DFT results

gaseous AlCl2(NSi2H6), name: dichloro(disilylamido)aluminium; r2SCAN-D4//ωB97X-D3(BJ) (remark: not checked against measurements); adiabatic ionization energy 9.19 eV; adiabatic electron affinity 1.34 eV; anion vertical detachment energy 2.62 eV
gaseous Te(NH2)(NEtMe), name: amido(ethylmethylamido)tellurium; r2SCAN-D4//ωB97X-D3(BJ) (remark: not checked against measurements; the ion is at best metastable); adiabatic ionization energy 6.85 eV
gaseous CF2ClCF2Cl, name: 1,2-dichlorotetrafluoroethane; CCSD(T)//ωB97X-D3(BJ) (remark: not checked against measurements; DFT may falsely share the charge between the ion's pieces); adiabatic ionization energy (the cation is much stretched) 11.70 eV
gaseous BMeCl2, name: dichloro(methyl)borane; r2SCAN-D4//ωB97X-D3(BJ); adiabatic ionization energy 10.57 eV
gaseous CoBr, name: cobalt monobromide; r2SCAN-D4//ωB97X-D3(BJ) (remark: not checked against measurements; an electronic state is unsure); adiabatic ionization energy 8.48 eV
gaseous styrene; r2SCAN-D4//ωB97X-D3(BJ); adiabatic ionization energy 8.07 eV
gaseous Pd(OAc), name: (acetato)palladium; CCSD(T)//ωB97X-D3(BJ) (remark: not checked against measurements); adiabatic ionization energy 8.42 eV; adiabatic electron affinity (the anion is rearranged) 1.42 eV; anion vertical detachment energy (the anion is rearranged) 2.52 eV
gaseous MnI3, name: manganese triiodide; ωB97M-V//ωB97X-D3(BJ) (remark: not checked against measurements; spin-contaminated); adiabatic ionization energy (the cation is rearranged) 8.56 eV; adiabatic electron affinity 4.59 eV
gaseous SeO3, name: selenium trioxide; ωB97M-V//ωB97X-D3(BJ) (remark: not checked against measurements); adiabatic ionization energy 12.50 eV; vertical electron affinity 1.57 eV; anion vertical detachment energy 4.31 eV
gaseous AsF3, name: arsenic trifluoride; r2SCAN-D4//ωB97X-D3(BJ) (remark: not checked against measurements); adiabatic ionization energy 12.12 eV; adiabatic electron affinity 0.71 eV; anion vertical detachment energy 2.83 eV
gaseous BiH, name: bismuth monohydride; ωB97M-V//ωB97X-D3(BJ); adiabatic ionization energy 8.01 eV
gaseous CH3CH2N(CH2)CH2CH3; ωB97M-V//ωB97X-D3(BJ) (remark: not checked against measurements); adiabatic ionization energy 5.26 eV
gaseous Fe(allyl), name: (allyl)iron; ωB97M-V//ωB97X-D3(BJ) (remark: not checked against measurements; a ground state's spin is unsure; spin-contaminated); adiabatic ionization energy 6.37 eV
gaseous AlH(NH2)2, name: diamidohydridoaluminium; ωB97M-V//ωB97X-D3(BJ) (remark: not checked against measurements); adiabatic ionization energy 9.19 eV
gaseous CF3CFCCF3; ωB97M-V//ωB97X-D3(BJ) (remark: not checked against measurements); adiabatic ionization energy (the cation is rearranged) 8.09 eV
gaseous InH3(SMe2), name: (dimethyl sulfide)trihydridoindium; B2GP-PLYP-D3(BJ)//ωB97X-D3(BJ) (remark: not checked against measurements; DFT may falsely share the charge between the ion's pieces); adiabatic ionization energy (the cation is in loosely held pieces) 8.20 eV